compound	case	theory	remark	result
rocksalt MgO with 1 Mg replaced by Ba in a supercell of 16 formula units	stress-free, space group Im-3m	r²SCAN+rVV10	not checked against measurements	mean Mg–X distance (X = bonded atom) 2.130 Å; shortest Mg–ligand distance 1.918 Å; effective coordination number of Mg 5.8; max. Mg displacement from ideal site 0.08 Å; mean Ba–X distance (X = bonded atom) 2.397 Å; shortest Ba–ligand distance 2.397 Å
(10-10)-plane 180° domain wall of wz-MgS	zigzag-type domain wall, IDB* configuration, strained biaxially by +3% transverse to the polar axis	r²SCAN+rVV10	-	l_av(Mg), domain interior 2.472 Å; mean bond length d_av of Mg in the domain-wall layer 2.473 Å; mean bond length about Mg atoms at the energy maximum along the wall-migration path 2.512 Å